Computed values

When the reaction RhCl(PF3)2* → RhCl(PF3)* + PF3* on Rh(100) is calculated with harmonic transition-state theory on rev-vdW-DF2 (remark: this method missed its lab check on barriers; a bond is so stretched that an adsorbate may be little more than its pieces; it probably has a faster way to split), the log10 k$_{fwd}$ (s⁻¹) at 200 °C is 11.5, the log10 k$_{fwd}$ (s⁻¹) at 300 °C is 11.6 and the log10 k$_{fwd}$ (s⁻¹) at 400 °C is 11.6.

When the reaction AlH3(N(CH3)3)* → AlH3* + N(CH3)3* on Ir(111) precovered with 3.1 acac per nm² (1.61 nm² cell, acac: acetylacetonate) is calculated with harmonic transition-state theory on RPBE//rev-vdW-DF2 (remark: a bond is so stretched that an adsorbate may be little more than its pieces; the layer rearranges into a higher form than its reference, and a lower one may exist; an adsorbed state may be short-lived; it may split as it lands; the layer has a lower arrangement that the search missed; the barrier may be far too high, as the path may not begin at the reactant's lowest pose; the search may have missed a lower arrangement of the layer; only an estimate, as no saddle converged; may be too fast, as any rise to the separated fragments isn't counted), the log10 k$_{fwd}$ (s⁻¹) at 200 °C is 9.9, the log10 k$_{fwd}$ (s⁻¹) at 300 °C is 10.7 and the log10 k$_{fwd}$ (s⁻¹) at 400 °C is 11.3.